## 4H-SiC in P63mc, Cl on C's site next to Ga on Si's site, in its lowest form at each charge
HSE06 results
remark: not checked against measurements
algebraically smallest eigenvalue of Pij, the elastic dipole tensor, in the 0 charge state (positive if the crystal expands): 17.1 eV
intermediate eigenvalue of the elastic dipole tensor in charge state 0 (positive for lattice expansion): 22.6 eV
elastic dipole tensor, max. principal value (q = 0, > 0 for expansion): 27.7 eV

## monoclinic HfO2, Ta_Hf-C_O pair, global-minimum configuration found for each charge state
r2SCAN results
remark: the supercell may bias an open shell's anisotropy; not checked against measurements
algebraically smallest eigenvalue of Pij, the elastic dipole tensor, in the -2 charge state with EF at the valence-band edge (positive if the crystal expands): 1.6 eV
intermediate principal double-force moment of the defect (elastic dipole, positive = expansive), charge -2, Fermi level at the top of the valence band: 4.6 eV
highest elastic dipole principal value for the defect with charge -2, Fermi level at the top of the valence band (expansion positive): 13.3 eV

## α-Al2O3 in #167, Zr_Al-Zr_Al pair, global-minimum configuration found for each charge state
r2SCAN results
remark: the spin is unsure; not checked against measurements
algebraically smallest eigenvalue of Pij, the elastic dipole tensor, in the 0 charge state (positive if the crystal expands): 27.2 eV
intermediate eigenvalue of the elastic dipole tensor in charge state 0 (positive for lattice expansion): 42.8 eV
elastic dipole tensor, max. principal value (q = 0, > 0 for expansion): 42.8 eV

## alpha-quartz SiO2 in #154, N_O-N_O pair, global-minimum configuration found for each charge state
r2SCAN results
remark: the supercell may bias an open shell's anisotropy; depends on the cell's size; not checked against measurements
algebraically smallest eigenvalue of Pij, the elastic dipole tensor, in the +1 charge state with EF at the valence-band edge (positive if the crystal expands): -13.6 eV
intermediate principal double-force moment of the defect (elastic dipole, positive = expansive), charge +1, Fermi level at the top of the valence band: -6.6 eV
highest elastic dipole principal value for the defect with charge +1, Fermi level at the top of the valence band (expansion positive): 3.0 eV